Compound & Case & Theory & Remark & Result \\
\hline
Ru(0001) (clean surface) & ordered monolayer of the thiol C8H18S (R-SH → RS* + ½ H2, R = octyl), 3.97 molecules per nm², 1 per cell & optB88-vdW on rev-vdW-DF2 geometries & not checked against measurements & reaction energy per molecule (from the uncoated surface and the gas, negative if favourable) -2.89 eV \\
(-111) face of bare monoclinic HfO$_{2}$ & ordered monolayer of the phosphonic acid C18H39O3P (R-PO(OH)2 → RPO3H* + H*, R = octadecyl, H* on a surface anion), 4.58 molecules per nm², 2 per cell & optB88-vdW on rev-vdW-DF2 geometries & not checked against measurements; a proton has passed between the heads, so the equation gives their average form & reaction energy per molecule (from the uncoated surface and the gas, negative if favourable) -4.78 eV \\
Cu(100) (clean surface) & ordered monolayer of the alkyne C10H18 (R-C≡CH → RCC* + ½ H2, R = octyl), 4.51 molecules per nm², 2 per cell & BEEF-vdW on rev-vdW-DF2 geometries & not checked against measurements & reaction energy per molecule (from the uncoated surface and the gas, negative if favourable) -0.98 eV; work function of the uncoated surface 4.73 eV \\
clean Cu$_{2}$O(111) surface & ordered monolayer of the phosphonic acid C11H25O3P (R-PO(OH)2 → RPO3H* + H*, R = undecyl, H* on a surface anion), 4.84 molecules per nm², 3 per cell & rev-vdW-DF2 & not checked against measurements; a non-stoichiometric surface may be more stable; not every molecule is bonded to the surface; protons moved, so the layer isn't quite the equation's product; includes a rearrangement of the surface & reaction energy per molecule (from the uncoated surface and the gas, negative if favourable) -2.76 eV; reaction energy per area (from the uncoated surface and the gas, negative if favourable) -13.3 eV/nm² \\
pristine α-Al$_{2}$O$_{3}$(0001) & ordered monolayer of the carboxylic acid C13H23F3O2 (R-COOH → RCOO* + H*, R = 12,12,12-trifluorododecyl, H* on a surface anion), 2.56 molecules per nm², 1 per cell & optB88-vdW on rev-vdW-DF2 geometries & not checked against measurements & reaction energy per molecule (from the uncoated surface and the gas, negative if favourable) -3.65 eV \\
Au(111) (clean surface) & ordered monolayer of the thiol C4H10S (R-SH → RS* + ½ H2, R = butyl), 5.49 molecules per nm², 2 per cell & rev-vdW-DF2 & not checked against measurements; without the metal adatoms that real thiolates bind; without the herringbone reconstruction & reaction energy per molecule (from the uncoated surface and the gas, negative if favourable) -0.68 eV; reaction energy per area (from the uncoated surface and the gas, negative if favourable) -3.7 eV/nm² \\
W(110) (clean surface) & ordered monolayer of the alcohol C12H26O (R-OH → RO* + ½ H2, R = dodecyl), 4.72 molecules per nm², 1 per cell & r²SCAN+rVV10 on rev-vdW-DF2 geometries & not checked against measurements & reaction energy per molecule (from the uncoated surface and the gas, negative if favourable) -2.55 eV; work function of the uncoated surface 5.02 eV \\
bare Mo(110) & ordered monolayer of the thiol C10H5F17S (R-SH → RS* + ½ H2, R = 1H,1H,2H,2H-perfluorodecyl), 2.86 molecules per nm², 1 per cell & BEEF-vdW on rev-vdW-DF2 geometries & not checked against measurements & reaction energy per molecule (from the uncoated surface and the gas, negative if favourable) -3.06 eV; work function of the uncoated surface 4.79 eV \\
pristine anatase TiO$_{2}$(101) & ordered monolayer of the phosphonic acid C12H11O3P (R-PO(OH)2 → RPO3H* + H*, R = biphenyl-4-yl, H* on a surface anion), 2.58 molecules per nm², 1 per cell & optB88-vdW on rev-vdW-DF2 geometries & not checked against measurements & reaction energy per molecule (from the uncoated surface and the gas, negative if favourable) -3.04 eV \\
α-cristobalite SiO2(101) with 4.9 single silanols per nm² & ordered monolayer of the silanetriol C12H12O3Si (O-H* + R-Si(OH)3 → O-Si(OH)2R* + H2O, R = biphenyl-4-yl), 4.9 molecules per nm², 2 per cell & BEEF-vdW on rev-vdW-DF2 geometries & not checked against measurements; the silanes aren't cross-linked; includes a rearrangement of the surface & reaction energy per molecule (from the uncoated surface and the gas, negative if favourable) -0.51 eV \\
clean TiN(100) surface & ordered monolayer of the carboxylic acid C9H18O2 (R-COOH → RCOO* + ½ H2, R = octyl), 3.2 molecules per nm², 2 per cell & BEEF-vdW on rev-vdW-DF2 geometries & not checked against measurements & reaction energy per molecule (from the uncoated surface and the gas, negative if favourable) -2.50 eV; work function of the uncoated surface 3.15 eV \\